Computed values

Crystal  Theory  net change in energy since the start [eV]
Si: silicon with 1 B and 2 P added, and 2 Si removed, in charge state +1, structure 997fb9  Ours   (PBEsol)  0.62